Calculated properties

Within r2SCAN, the copper niobium sulfide CuNb4S8 (No. 194) is found to have an average interband dielectric loss factor ε″ over the 800–2500 nm band of 8.5.
Within r2SCAN, ordered ScZr0.5Ti0.5P2 (No. 10) is found to have an average interband dielectric loss factor ε″ over the 800–2500 nm band of 12.